DFT results

Rb3CoRh2Se6 (C2/m) by r2SCAN shifted to the HSE06 gap → calculated blueshift of the absorption onset from the bandgap 0.10 eV, E_onset (direct absorption, α = 10/μm) 2.13 eV, coefficient of direct absorption for 589 nm light 8.3 per μm, ideal solar cell efficiency for a 0.5 μm thick absorber with direct absorption only 23.7 %
LaRuIn (C2/m) by r²SCAN → unscreened Drude plasma energy 2.99 eV, lowest principal unscreened plasma frequency 2.77 eV, lowest plasmon energy 12.54 eV, plasmonic FOM (−Re ε/Im ε) at 633 nm 0.08, solar absorptance of an opaque sample 41 %, light transmittance τv of a 10 nm layer 21 %
C18H6Br2N2O2 (P21/c) by r2SCAN+rVV10 → electron occupation of the 2p subshell per nitrogen atom 3.5, occupied N 2p band center relative to the valence band maximum -4.38 eV, electron occupation of the 4p subshell per bromine atom 5.0, occupied Br 4p band center relative to the valence band maximum -2.53 eV
Pt3Cu3In2 (Pmmm) by r²SCAN → electric field gradient Vzz at In 4.68 ×10²¹ V/m², ηQ(In) 0.56, In NQCC (absolute value) 87.3 MHz, maximum indium nuclear quadrupole resonance (NQR) frequency 14.2 MHz
BaSc2Pt2 (I4/mmm) by r²SCAN → DOS at the Fermi level (SOC included) 0.54 per eV per atom
CaRuO3 (I4/mcm) by r²SCAN → mean atomic spin moment of ruthenium including its induced spin density 1.99 Bohr magnetons
Na2ScCrS4 (P2/m) by r²SCAN → electron occupation of the 3d subshell per scandium atom 1.6, electron occupation of the 3d subshell per chromium atom 4.6, occupied Cr 3d band center relative to the valence band maximum -1.90 eV, electron occupation of the 3p subshell per sulfur atom 4.9, occupied S 3p band center relative to the valence band maximum -2.26 eV
AlAsO4 (Cmmm) by r²SCAN → bulk elastic modulus 237 GPa [measured: AlAsO4 (trigonal, P3121): bulk modulus = 36 GPa]